Simulation summary

Within ωB97M-V/C-PCM//B3LYP-D4, HF-mediated hydrolytic Ge–Ge scission of GeH2(GeH3)-GeH3, a cluster model for germanium, in water (with 3 extra water molecules treated explicitly, 1 mol L⁻¹ etchant, direct pathway involving no adduct) (remark: this method missed its lab check) is found to have a reactant-complex free energy at 25 °C, referenced to the free reactants of 50.0 kJ/mol, a Gibbs energy of the transition state relative to the separated reactants (Ge-O forms, Ge-Ge breaks and H transfer, 25 °C) of 182.4 kJ/mol and a relative Gibbs energy of the post-reaction complex (25 °C, separated reactants as zero) of 55.3 kJ/mol. aqueous In-Sb scission with HCl as the etching species (InCl2(H2O)-SbH2 cluster for InSb) (1 M pre-complexed etchant, +3 explicit H2O, new metal-ligand bond forms first) was studied in ωB97M-V/SMD//B3LYP-D4 (remark: this method missed its lab check; includes the metal's uptake of water; the metal may hold too few waters), where its reactant-complex free energy at 25 °C, referenced to the free reactants equals 10.0 kJ/mol, its Gibbs free energy change at 25 °C from the separated reactants to transition state 1 (In-Cl bond-forming step) equals 27.3 kJ/mol, its free energy of intermediate 1 (bond not yet cleaved, new ligand other than water bound to the metal) at 25 °C with respect to the separated reactants equals -10.9 kJ/mol, its Gibbs energy ΔG at 25 °C of transition state 2 (2 hydrogen transfers) referenced to infinitely separated reactants equals 68.7 kJ/mol, its G(INT2) − G(separated reactants) at 25 °C (bond intact, new non-aqua ligand on the metal) equals 11.4 kJ/mol and its relative Gibbs energy of the post-reaction complex (25 °C, separated reactants as zero) equals -4.9 kJ/mol. Within r2SCAN-D4/SMD//B3LYP-D4, Al–N bond cleavage in Al(OH)2(H2O)-NHAl(OH)2(H2O) (a cluster model of AlN) by OH⁻ in aqueous solution (3 more waters included explicitly, 1 mol dm⁻³ etchant, proceeds by hydrolysis) (remark: this method missed its lab check; includes the metal's uptake of water; the metal may hold too few waters; forms with a further bridge, which can be much lower, were left out) is found to have a reactant-complex free energy at 25 °C, referenced to the free reactants of -56.5 kJ/mol, a Gibbs energy of activation Δ‡G from separated reactants (aluminum–nitrogen bond cleavage, T = 25 °C) of -10.5 kJ/mol and a relative Gibbs energy of the post-reaction complex (25 °C, separated reactants as zero) of -88.1 kJ/mol. Within LC-ωPBE-D3(BJ)/SMD//B3LYP-D4, rupture of the Si–O linkage of Si(OH)3-OSi(OH)3 (a molecular model of SiO2) on attack by HF together with CH3COOH in water (3 more waters included explicitly, 1 mol dm⁻³ etchant with its components already associated, proceeds associatively) (remark: this method missed its lab check) is found to have a reactant-complex free energy at 25 °C, referenced to the free reactants of 7.1 kJ/mol, a Gibbs free energy change at 25 °C from the separated reactants to transition state 1 (Si-F bond-forming step) of 52.5 kJ/mol, a Gibbs free energy of the first intermediate (adduct) relative to the separated reactants at 25 °C of 27.7 kJ/mol, a relative Gibbs energy of TS2 (hydrogen transfer, 25 °C, separated reactants as zero) of 36.6 kJ/mol, a G(INT2, adduct) − G(separated reactants) at 25 °C of 30.9 kJ/mol and a Gibbs free energy of TS3 (Si-O bond cleavage) relative to the separated reactants at 25 °C of 45.1 kJ/mol. the wet-etch reaction in which aqueous OH⁻ breaks the Si-Si bond of silicon modeled as a Si(SiH3)2(OH)-SiH3 cluster (1 further explicit water, etchant at 1 mol/L, associative path) was studied in PBE0-D3(BJ)/SMD//B3LYP-D4 (remark: this method missed its lab check; with so few waters the separated reactants lie too high, so the etchant seems too reactive), where its reactant-complex free energy at 25 °C, referenced to the free reactants equals -39.8 kJ/mol, its G_rel of the Si–O bond-forming, H-transfer transition state TS1 (25 °C, zero at separated reactants) equals 24.0 kJ/mol, its Gibbs free energy of the first intermediate (adduct) relative to the separated reactants at 25 °C equals -13.6 kJ/mol, its G_rel of the second TS (Si–Si bond rupture, 25 °C, zero at the isolated reactants) equals 1.7 kJ/mol, its free energy of intermediate 2, with the bond cleaved and a new group on the centre, relative to the isolated reactants at 25 °C equals -18.5 kJ/mol and its ΔG‡ for H transfer via TS3 measured from the separated reactants at 25 °C equals -12.1 kJ/mol. Within PBE0-D3(BJ)/SMD//B3LYP-D4, the aqueous cleavage of the Al-O bond of Al(OH)2(H2O)-OAl(OH)2(H2O) (a cluster model of Al2O3) by HCl (3 further explicit waters, etchant at 1 mol/L, its parts already together, a path on which the metal first binds the new group) (remark: this method missed its lab check; includes the metal's uptake of water; the metal may hold too few waters; forms with a further bridge, which can be much lower, were left out) is found to have a reactant-complex free energy at 25 °C, referenced to the free reactants of -45.6 kJ/mol, a Gibbs free energy change at 25 °C from the separated reactants to transition state 1 (Al-Cl bond-forming step) of -12.5 kJ/mol, an intermediate free energy referenced to the free reactants (bond not yet broken, entering group other than water bonded to the metal, 25 °C) of -26.1 kJ/mol, a free energy of the second transition state (Al–O bond breaking) relative to the isolated reactants at 25 °C of 11.2 kJ/mol and a relative Gibbs energy of the post-reaction complex (25 °C, separated reactants as zero) of -23.0 kJ/mol. Within ωB97M-V/SMD//B3LYP-D4, Si-O hydrolysis aided by H2NCH2CH2NH2 (aqueous, SiO2 modeled as the cluster Si(OH)3-OSiH3) (3 additional explicit H₂O, etchant at 1 mol L⁻¹, associative reaction path) (remark: this method missed its lab check) is found to have a reactant-complex free energy at 25 °C, referenced to the free reactants of 0.1 kJ/mol, a free energy of TS1 with respect to the isolated reactants at 25 °C (Si–O formation with 2 H transfers) of 46.6 kJ/mol, a ΔG of the adduct intermediate with respect to the separate reactants at 25 °C of 27.4 kJ/mol, a free energy of the second transition state (Si–O bond breaking) relative to the isolated reactants at 25 °C of 48.8 kJ/mol and a relative Gibbs energy of the post-reaction complex (25 °C, separated reactants as zero) of 11.6 kJ/mol. Within r2SCAN-D4/SMD//B3LYP-D4, Si-F bond breaking in Si(OH)F2-F (etch species: OH⁻, solvent: water) (3 additional explicit H₂O, etchant at 1 mol L⁻¹, associative reaction path) (remark: this method missed its lab check) is found to have a reactant-complex free energy at 25 °C, referenced to the free reactants of -49.3 kJ/mol, a free energy of TS1 with respect to the isolated reactants at 25 °C (Si–O formation with 2 H transfers) of -8.4 kJ/mol, a ΔG of the adduct intermediate with respect to the separate reactants at 25 °C of -72.7 kJ/mol, a free energy of the second transition state (Si–F bond breaking) relative to the isolated reactants at 25 °C of -42.2 kJ/mol and a relative Gibbs energy of the post-reaction complex (25 °C, separated reactants as zero) of -65.9 kJ/mol. the aqueous cleavage of the Si-O bond of Si(CH3)(OH)2-OSiH3 (a cluster model of a low-k organosilicate) by HO2⁻ (keeping its O-O bond) (3 additional explicit H₂O, etchant at 1 mol L⁻¹, associative reaction path) was studied in PBE0-D3(BJ)/SMD//B3LYP-D4 (remark: this method missed its lab check), where its reactant-complex free energy at 25 °C, referenced to the free reactants equals -13.6 kJ/mol, its Gibbs free energy change at 25 °C from the separated reactants to transition state 1 (Si-O bond-forming step) equals 34.8 kJ/mol, its ΔG of the adduct intermediate with respect to the separate reactants at 25 °C equals 25.1 kJ/mol, its free energy of the second transition state (Si–O bond breaking) relative to the isolated reactants at 25 °C equals 54.1 kJ/mol and its relative Gibbs energy of the post-reaction complex (25 °C, separated reactants as zero) equals 1.3 kJ/mol. Within r2SCAN-D4/SMD//B3LYP-D4, the aqueous cleavage of the Si-Si bond of Si(OH)3-SiH2OH (a cluster model of silicon) by OH⁻ (3 further explicit waters, etchant at 1 mol/L, associative path) (remark: this method missed its lab check) is found to have a reactant-complex free energy at 25 °C, referenced to the free reactants of -26.5 kJ/mol, a Gibbs free energy change at 25 °C from the separated reactants to transition state 1 (Si-O bond-forming step) of 23.5 kJ/mol, a Gibbs free energy of the first intermediate (adduct) relative to the separated reactants at 25 °C of 3.5 kJ/mol, a G_rel of the second TS (Si–Si bond rupture, 25 °C, zero at the isolated reactants) of 28.8 kJ/mol, a free energy of intermediate 2, with the bond cleaved and a new group on the centre, relative to the isolated reactants at 25 °C of -14.5 kJ/mol and a ΔG‡ for H transfer via TS3 measured from the separated reactants at 25 °C of -22.2 kJ/mol. Within LC-ωPBE-D3(BJ)/SMD//B3LYP-D4, oxidative attack of aqueous HO2⁻ on the Si–H bond of SiH2F-H (3 additional explicit water molecules, 1 M etchant, stepwise oxidation) (remark: this method missed its lab check) is found to have a reactant-complex free energy at 25 °C, referenced to the free reactants of 31.0 kJ/mol, a ΔG of the adduct intermediate with respect to the separate reactants at 25 °C of -34.2 kJ/mol, a free energy of the second transition state (H–O bond forming, Si–H and O–O bonds breaking, hydrogen transfer) with respect to the isolated reactants at 25 °C of 58.8 kJ/mol and a relative Gibbs energy of the post-reaction complex (25 °C, separated reactants as zero) of -459.5 kJ/mol. water-induced Si–Si backbond rupture in an aqueous medium at a Si(100) site modeled as Si(OH)2-Si on an edge of a Si10 cage with H termination (3 additional explicit water molecules, pure water, direct pathway without an adduct) was studied in ωB97M-V/C-PCM//B3LYP-D4 (remark: this method missed its lab check), where its reactant-complex free energy at 25 °C, referenced to the free reactants equals 9.1 kJ/mol, its ΔG(TS1) vs. separated reactants (Si-O forms, Si-Si breaks, H transfer, 25 °C) equals 75.6 kJ/mol, its ΔG(INT) relative to isolated reactants (bond cleaved, new group on central atom, T = 25 °C) equals 65.3 kJ/mol, its Gibbs energy ΔG at 25 °C of transition state 2 (2 hydrogen transfers) referenced to infinitely separated reactants equals 70.7 kJ/mol and its relative Gibbs energy of the post-reaction complex (25 °C, separated reactants as zero) equals -78.1 kJ/mol. Within LC-ωPBE-D3(BJ)/SMD//B3LYP-D4, the aqueous cleavage of the Ge-O bond of Ge(OH)3-OH by H2O2 (keeping its O-O bond) (3 additional explicit H₂O, etchant at 1 mol L⁻¹, associative reaction path) (remark: this method missed its lab check) is found to have a reactant-complex free energy at 25 °C, referenced to the free reactants of 21.4 kJ/mol, a free energy of TS1 with respect to the isolated reactants at 25 °C (Ge–O formation with 2 H transfers) of 69.0 kJ/mol, a Gibbs free energy of the first intermediate (adduct) relative to the separated reactants at 25 °C of 58.9 kJ/mol, a G(INT2, adduct) − G(separated reactants) at 25 °C of 44.5 kJ/mol, a Gibbs free energy of TS3 (Ge-O bond cleavage) relative to the separated reactants at 25 °C of 53.4 kJ/mol and a relative Gibbs energy of the post-reaction complex (25 °C, separated reactants as zero) of 39.0 kJ/mol. Within ωB97M-V/SMD//B3LYP-D4, Si–O bond cleavage in Si(OSiH3)3-OSiH3 (a cluster model of SiO2) by HF together with H3O⁺ in aqueous solution (3 more waters included explicitly, 1 mol dm⁻³ etchant with its components already associated, proceeds associatively) (remark: this method missed its lab check) is found to have a reactant-complex free energy at 25 °C, referenced to the free reactants of 40.3 kJ/mol, a free energy of TS1 with respect to the isolated reactants at 25 °C (Si–F formation with 2 H transfers) of 74.0 kJ/mol, a Gibbs free energy of the first intermediate (adduct) relative to the separated reactants at 25 °C of 68.5 kJ/mol, a G(INT2, adduct) − G(separated reactants) at 25 °C of 56.7 kJ/mol and a relative Gibbs energy of the post-reaction complex (25 °C, separated reactants as zero) of 27.7 kJ/mol. the aqueous cleavage of the Ge-O bond of GeCl3-OGeH3 (a cluster model of GeO2) by H3PO4 (3 further explicit waters, etchant at 1 mol/L, associative path) was studied in ωB97M-V/SMD//B3LYP-D4 (remark: this method missed its lab check), where its reactant-complex free energy at 25 °C, referenced to the free reactants equals 34.3 kJ/mol, its Gibbs free energy change at 25 °C from the separated reactants to transition state 1 (Ge-O bond-forming step) equals 41.2 kJ/mol, its Gibbs free energy of the first intermediate (adduct) relative to the separated reactants at 25 °C equals 25.4 kJ/mol, its Gibbs energy ΔG at 25 °C of transition state 2 (2 hydrogen transfers) referenced to infinitely separated reactants equals 43.9 kJ/mol, its G(INT2, adduct) − G(separated reactants) at 25 °C equals 42.1 kJ/mol and its Gibbs free energy of TS3 (Ge-O bond cleavage) relative to the separated reactants at 25 °C equals 57.8 kJ/mol. Ge cluster model GeH2F-GeH3 undergoing Ge-Ge oxidation by HO2⁻ in water (3 additional explicit water molecules, 1 M etchant, stepwise oxidation) was studied in r2SCAN-D4/SMD//B3LYP-D4 (remark: this method missed its lab check), where its reactant-complex free energy at 25 °C, referenced to the free reactants equals 20.6 kJ/mol, its free energy of TS1 with respect to the isolated reactants at 25 °C (Ge–O formation with 2 H transfers) equals 18.7 kJ/mol, its ΔG of the adduct intermediate with respect to the separate reactants at 25 °C equals -13.4 kJ/mol, its ΔG(TS2) vs. separated reactants (Ge–O forming, Ge–Ge and O–O breaking, 25 °C) equals 27.2 kJ/mol and its relative Gibbs energy of the post-reaction complex (25 °C, separated reactants as zero) equals -370.7 kJ/mol. Within ωB97M-V/C-PCM//B3LYP-D4, the splitting of Zn(OH)(H2O)2-OZn(OH)(H2O)2 at the Zn-O linkage by aqueous HCl etchant (cluster model for IGZO, ITO and other In, Ga, Zn or Sn oxides) (1 M pre-complexed etchant, +3 explicit H2O, new metal-ligand bond forms first) (remark: this method missed its lab check; includes the metal's uptake of water; the metal may hold too few waters; forms with a further bridge, which can be much lower, were left out) is found to have a reactant-complex free energy at 25 °C, referenced to the free reactants of -76.9 kJ/mol, a Gibbs energy at 25 °C of transition state 1 (Zn–Cl formation with Zn–O scission) with respect to the infinitely separated reactants of -68.2 kJ/mol, an intermediate free energy referenced to the free reactants (bond not yet broken, entering group other than water bonded to the metal, 25 °C) of -109.4 kJ/mol, a Gibbs energy of the second transition state relative to the separated reactants (Zn-O forms and Zn-O breaks, 25 °C) of -66.2 kJ/mol and a relative Gibbs energy of the post-reaction complex (25 °C, separated reactants as zero) of -89.6 kJ/mol. Ge–H bond rupture in aqueous medium with F⁻ as the etching species (SiGe represented by the cluster Ge(SiH3)3–H) (with 3 extra water molecules treated explicitly, 1 mol L⁻¹ etchant, direct pathway involving no adduct) was studied in PBE0-D3(BJ)/SMD//B3LYP-D4 (remark: this method missed its lab check), where its reactant-complex free energy at 25 °C, referenced to the free reactants equals 36.9 kJ/mol, its Gibbs energy of the first transition state relative to the separated reactants (Ge-F forms, Ge-O forms and Ge-H breaks, 25 °C) equals 186.3 kJ/mol, its ΔG(INT) relative to isolated reactants (bond cleaved, new group on central atom, T = 25 °C) equals 185.7 kJ/mol, its relative Gibbs energy of TS2 (hydrogen transfer, 25 °C, separated reactants as zero) equals 185.3 kJ/mol and its relative Gibbs energy of the post-reaction complex (25 °C, separated reactants as zero) equals 74.8 kJ/mol. Within ωB97M-V/C-PCM//B3LYP-D4, the aqueous cleavage of the Si-O bond of Si(OH)3-OAl(OH)3⁻ (a cluster model of a silicate of Al) by H3PO4 (3 additional explicit H₂O, etchant at 1 mol L⁻¹, associative reaction path) (remark: this method missed its lab check; includes the metal's uptake of water; the metal may hold too few waters; forms with a further bridge, which can be much lower, were left out) is found to have a reactant-complex free energy at 25 °C, referenced to the free reactants of -28.8 kJ/mol, a Gibbs free energy change at 25 °C from the separated reactants to transition state 1 (Si-O bond-forming step) of 41.8 kJ/mol, a Gibbs free energy of the first intermediate (adduct) relative to the separated reactants at 25 °C of 27.8 kJ/mol, a relative Gibbs energy of TS2 (hydrogen transfer, 25 °C, separated reactants as zero) of 37.1 kJ/mol, a G(INT2, adduct) − G(separated reactants) at 25 °C of 35.5 kJ/mol and a Gibbs free energy of TS3 (Si-O bond cleavage) relative to the separated reactants at 25 °C of 49.0 kJ/mol. the aqueous cleavage of the Ge-O bond of Ge(OH)3-OH by F⁻ (3 further explicit waters, etchant at 1 mol/L, associative path) was studied in DLPNO-CCSD(T)/CBS//B3LYP-D4 plus ωB97M-V/SMD solvation (remark: this method missed its lab check), where its reactant-complex free energy at 25 °C, referenced to the free reactants equals 19.1 kJ/mol, its Gibbs free energy change at 25 °C from the separated reactants to transition state 1 (Ge-F bond-forming step) equals 32.2 kJ/mol, its Gibbs free energy of the first intermediate (adduct) relative to the separated reactants at 25 °C equals 21.8 kJ/mol, its G(INT2, adduct) − G(separated reactants) at 25 °C equals 83.8 kJ/mol, its ΔG‡ for Ge-O cleavage with H transfer via TS3 measured from the separated reactants at 25 °C equals 82.8 kJ/mol and its relative Gibbs energy of the post-reaction complex (25 °C, separated reactants as zero) equals 21.3 kJ/mol. the aqueous cleavage of the Si-O bond of Si(CH3)3-OSi(OH)3 (a cluster model of a silylated oxide or low-k film) by NH2OH (by its O) (with 3 extra water molecules treated explicitly, 1 mol L⁻¹ etchant, direct pathway involving no adduct) was studied in ωB97M-V/SMD//B3LYP-D4 (remark: this method missed its lab check), where its reactant-complex free energy at 25 °C, referenced to the free reactants equals 15.9 kJ/mol, its Gibbs energy of the transition state relative to the separated reactants (Si-O forms and Si-O breaks, 25 °C) equals 117.4 kJ/mol and its relative Gibbs energy of the post-reaction complex (25 °C, separated reactants as zero) equals 37.9 kJ/mol. Within ωB97M-V/C-PCM//B3LYP-D4, B–O scission in [BF2(OH)-OH]⁻(aq) by HF(aq) (3 additional explicit water molecules, 1 M etchant, dissociative pathway) (remark: this method missed its lab check) is found to have a reactant-complex free energy at 25 °C, referenced to the free reactants of -2.4 kJ/mol, a free-energy change at 25 °C from the separated reactants to the intermediate with the bond broken and the site left vacant of 45.3 kJ/mol and a relative Gibbs energy of the post-reaction complex (25 °C, separated reactants as zero) of -21.8 kJ/mol. the aqueous cleavage of the Si-C bond of SiF3-CH2SiH3 (a cluster model of SiC or SiCO) by OH⁻ (3 further explicit waters, etchant at 1 mol/L, associative path) was studied in ωB97M-V/C-PCM//B3LYP-D4 (remark: this method missed its lab check), where its reactant-complex free energy at 25 °C, referenced to the free reactants equals 38.1 kJ/mol, its ΔG of the adduct intermediate with respect to the separate reactants at 25 °C equals -60.6 kJ/mol, its Gibbs energy of the second transition state relative to the separated reactants (Si-O forms, Si-C breaks and H transfer, 25 °C) equals 72.3 kJ/mol and its relative Gibbs energy of the post-reaction complex (25 °C, separated reactants as zero) equals -152.3 kJ/mol. the aqueous cleavage of the Si-Si bond of Si(AsH2)(SiH3)(OH)-SiH3 (a cluster model of silicon with arsenic) by water (3 additional explicit water molecules, pure water, direct pathway without an adduct) was studied in ωB97M-V/C-PCM//B3LYP-D4 (remark: this method missed its lab check), where its reactant-complex free energy at 25 °C, referenced to the free reactants equals 15.9 kJ/mol, its ΔG(TS1) vs. separated reactants (Si-O forms, Si-Si breaks, H transfer, 25 °C) equals 119.9 kJ/mol, its ΔG(INT) relative to isolated reactants (bond cleaved, new group on central atom, T = 25 °C) equals 106.9 kJ/mol and its relative Gibbs energy of the post-reaction complex (25 °C, separated reactants as zero) equals -78.0 kJ/mol. the aqueous cleavage of the Hf-N bond of Hf(NH2)3-NHHf(NH2)3 (a cluster model of a nitrogen-rich nitride of Hf) by H2O2 (keeping its O-O bond) (3 extra explicit H2O, [etchant] = 1 M, incoming ligand coordinates to the metal first) was studied in LC-ωPBE-D3(BJ)/SMD//B3LYP-D4 (remark: this method missed its lab check; includes the metal's uptake of water; the metal may hold too few waters; forms with a further bridge, which can be much lower, were left out), where its reactant-complex free energy at 25 °C, referenced to the free reactants equals -351.1 kJ/mol, its Gibbs free energy change at 25 °C from the separated reactants to transition state 1 (Hf-O bond-forming step) equals -339.5 kJ/mol, its free energy of intermediate 1 (bond not yet cleaved, new ligand other than water bound to the metal) at 25 °C with respect to the separated reactants equals -424.5 kJ/mol, its relative free energy of TS2 at 25 °C (Hf-O bond formation, separated reactants taken as zero) equals -399.7 kJ/mol, its G(INT2) − G(separated reactants) at 25 °C (bond intact, new non-aqua ligand on the metal) equals -505.2 kJ/mol and its relative Gibbs energy of the post-reaction complex (25 °C, separated reactants as zero) equals -457.5 kJ/mol. the aqueous cleavage of the Si-O bond of Si(OH)2(O⁻)-OSiH3 (a cluster model of SiO2 in an alkali) by HF (3 further explicit waters, etchant at 1 mol/L, associative path) was studied in ωB97M-V/SMD//B3LYP-D4 (remark: this method missed its lab check), where its reactant-complex free energy at 25 °C, referenced to the free reactants equals -45.9 kJ/mol, its Gibbs free energy change at 25 °C from the separated reactants to transition state 1 (Si-F bond-forming step) equals -28.1 kJ/mol, its ΔG of the adduct intermediate with respect to the separate reactants at 25 °C equals -37.2 kJ/mol, its free energy of the second transition state (Si–O bond breaking) relative to the isolated reactants at 25 °C equals -2.1 kJ/mol and its relative Gibbs energy of the post-reaction complex (25 °C, separated reactants as zero) equals -33.8 kJ/mol. the aqueous etch step in which the Si-O bond of the Hf-silicate cluster Si(OH)3-OHf(OH)3 is acid-hydrolyzed with H3O⁺ (3 additional explicit H₂O, etchant at 1 mol L⁻¹, associative reaction path) was studied in ωB97M-V/SMD//B3LYP-D4 (remark: this method missed its lab check; includes the metal's uptake of water; the metal may hold too few waters; forms with a further bridge, which can be much lower, were left out), where its reactant-complex free energy at 25 °C, referenced to the free reactants equals -62.2 kJ/mol, its Gibbs free energy change at 25 °C from the separated reactants to transition state 1 (Si-O bond-forming step) equals 12.8 kJ/mol, its Gibbs free energy of the first intermediate (adduct) relative to the separated reactants at 25 °C equals 6.1 kJ/mol, its relative Gibbs energy of TS2 (hydrogen transfer, 25 °C, separated reactants as zero) equals 6.7 kJ/mol, its G(INT2, adduct) − G(separated reactants) at 25 °C equals -8.8 kJ/mol and its Gibbs free energy of TS3 (Si-O bond cleavage) relative to the separated reactants at 25 °C equals 1.3 kJ/mol. Within LC-ωPBE-D3(BJ)/SMD//B3LYP-D4, the wet-etch step in which aqueous F⁻ breaks the Y-O bond of the Y2O3 cluster model Y(OH)2(H2O)-OY(OH)2(H2O) (3 extra explicit H2O, [etchant] = 1 M, incoming ligand coordinates to the metal first) (remark: this method missed its lab check; includes the metal's uptake of water; the metal may hold too few waters; forms with a further bridge, which can be much lower, were left out) is found to have a reactant-complex free energy at 25 °C, referenced to the free reactants of -42.6 kJ/mol, a Gibbs free energy change at 25 °C from the separated reactants to transition state 1 (Y-F bond-forming step) of 4.4 kJ/mol, an intermediate free energy referenced to the free reactants (bond not yet broken, entering group other than water bonded to the metal, 25 °C) of -65.9 kJ/mol, a free energy of the second transition state (Y–O bond breaking) relative to the isolated reactants at 25 °C of 0.9 kJ/mol and a relative Gibbs energy of the post-reaction complex (25 °C, separated reactants as zero) of -0.2 kJ/mol. the wet-etch reaction in which aqueous OH⁻ breaks the Si-Si bond of silicon modeled as a SiH2F-SiH3 cluster (3 additional explicit H₂O, etchant at 1 mol L⁻¹, associative reaction path) was studied in ωB97M-V/C-PCM//B3LYP-D4 (remark: this method missed its lab check), where its reactant-complex free energy at 25 °C, referenced to the free reactants equals 38.5 kJ/mol, its Gibbs free energy of the first intermediate (adduct) relative to the separated reactants at 25 °C equals -25.9 kJ/mol, its G_rel of the second TS (Si–Si bond rupture, 25 °C, zero at the isolated reactants) equals -11.3 kJ/mol, its free energy of intermediate 2, with the bond cleaved and a new group on the centre, relative to the isolated reactants at 25 °C equals -17.2 kJ/mol and its relative Gibbs energy of the post-reaction complex (25 °C, separated reactants as zero) equals -126.4 kJ/mol. Si-O bond cleavage in Si(OCH3)2(CH2CH2CH3)-OCH3 by OH⁻ in aqueous solution (3 additional explicit H₂O, etchant at 1 mol L⁻¹, associative reaction path) was studied in LC-ωPBE-D3(BJ)/SMD//B3LYP-D4 (remark: this method missed its lab check), where its reactant-complex free energy at 25 °C, referenced to the free reactants equals 41.6 kJ/mol, its Gibbs free energy change at 25 °C from the separated reactants to transition state 1 (Si-O bond-forming step) equals 88.2 kJ/mol, its ΔG of the adduct intermediate with respect to the separate reactants at 25 °C equals 41.7 kJ/mol, its ΔG_TS2 (Si-O breaking + H transfer, T = 25 °C, relative to the free reactants) equals 66.3 kJ/mol and its relative Gibbs energy of the post-reaction complex (25 °C, separated reactants as zero) equals 1.4 kJ/mol. Within r2SCAN-D4/SMD//B3LYP-D4, Si nitride Si-N scission by HF (Si(NHSiH3)3-NH2 cluster, aqueous phase) (3 additional explicit H₂O, etchant at 1 mol L⁻¹, associative reaction path) (remark: this method missed its lab check) is found to have a reactant-complex free energy at 25 °C, referenced to the free reactants of -3.2 kJ/mol, a Gibbs free energy change at 25 °C from the separated reactants to transition state 1 (Si-F bond-forming step) of 13.8 kJ/mol, a ΔG of the adduct intermediate with respect to the separate reactants at 25 °C of -46.3 kJ/mol, a free energy of the second transition state (Si–N bond breaking) relative to the isolated reactants at 25 °C of -21.5 kJ/mol and a relative Gibbs energy of the post-reaction complex (25 °C, separated reactants as zero) of -56.0 kJ/mol. the aqueous cleavage of the Si-O bond of Si(OH)3-OGe(OH)3 (a cluster model of SiGe's oxide) by HF with H3O⁺ (3 further explicit waters, etchant at 1 mol/L, its parts already together, associative path) was studied in LC-ωPBE-D3(BJ)/SMD//B3LYP-D4 (remark: this method missed its lab check), where its reactant-complex free energy at 25 °C, referenced to the free reactants equals 16.8 kJ/mol, its G_rel of the Si–F bond-forming, H-transfer transition state TS1 (25 °C, zero at separated reactants) equals 60.9 kJ/mol, its Gibbs free energy of the first intermediate (adduct) relative to the separated reactants at 25 °C equals 30.6 kJ/mol, its G(INT2, adduct) − G(separated reactants) at 25 °C equals 21.7 kJ/mol, its Gibbs free energy of TS3 (Si-O bond cleavage) relative to the separated reactants at 25 °C equals 36.6 kJ/mol and its relative Gibbs energy of the post-reaction complex (25 °C, separated reactants as zero) equals 11.0 kJ/mol.